At the LDA level, C4 Mg3 N8 Zn1 (R-3m, #166) shows a ΔE_mix vs. R-3m MgCN₂ and R-3m ZnCN₂ of 1.093 meV per atom.
According to r2SCAN, Cl replacing O (site 3 of 3) in potassium lanthanum titanium oxide (KLaTi₂O₆) (P4/mmm, #123) (1 in every 24 substituted) has a lattice parameter a of 3.915 Å, a c-axis length of 8.070 Å, an average distance from the dopant site to its 2 nearest neighbors of 2.312 Å and a relative change in volume per atom of 3.427 %.
According to r²SCAN+rVV10, a (100) slab of Sr-Ni-Ga compound SrNiGa₃ (I4mm, #107) (d_slab = 4.3 Å) has an E_surf of 1.16 J/m².
At the r²SCAN+rVV10 level, I substituting for S in 1T-TaS2 (P-3m1) (5.56% I) shows a mean density of states in a window of roughly ±0.4 eV centred on E_F of 0.299 states/eV per atom.